Simulation summary

| crystal | system | method | remark | log10 of the rate constant of the reaction from the adsorbed state in s⁻¹ (250 °C) |
|---|---|---|---|---|
| bare W(110) | reaction HfCpCl3 → Hf(C5H5)Cl2* + Cl* (HfCpCl3 = trichloro(cyclopentadienyl)hafnium) at a full inhibitor layer of butanethiol (bound by BuSH → C4H9S* + ½ H2; 6.1 per nm²), less one molecule per cell,, 1.48 nm² cell, gas at 10 Pa | transition-state theory on optB88-vdW//r²SCAN+rVV10 | not checked against measurements; from a constrained structure, not a true saddle; the inhibitors move aside, over an unknown barrier; the reference layer relaxed to a lower form; the top may be a constrained point on the way into the layer; with estimated vibrations | -6.8 |
| dimerized Si(100)-(2×1) surface saturated with one Cl atom per dimer atom | reaction RuCp2 → Ru(C5H5)* + C5H5* (opening one of the surface's Si-Si bonds; RuCp2 = bis(cyclopentadienyl)ruthenium), lateral cell area 1.18 nm², under 10 Pa of gas | transition-state theory on optB88-vdW//r²SCAN+rVV10 | r2SCAN+rVV10 missed its lab check on sticking probabilities; with estimated vibrations | -21.7 |
| bare Ru(0001) surface | reaction Cu(dmap)2 → Cu(dmap)* + dmap* (Cu(dmap)2 = bis(1-dimethylamino-2-propoxo)copper), lateral cell area 1.57 nm², under 10 Pa of gas | transition-state theory on rev-vdW-DF2//r²SCAN+rVV10 | this method missed its lab check on sticking probabilities; a higher saddle may lie on the way; the adsorbed molecule has a nearly broken bond; with estimated vibrations | 1.8 |
| bare WC(0001), ending in W | reaction Ru(tmm)(CO)3 → Ru(tmm)(CO)2* + CO* (Ru(tmm)(CO)3 = tricarbonyl(trimethylenemethane)ruthenium), 0.88 nm² cell, gas at 10 Pa | transition-state theory on rev-vdW-DF2//r²SCAN+rVV10 | this method missed its lab check on sticking probabilities; a lower path may exist; the adsorbed molecule has a nearly broken bond | 9.5 |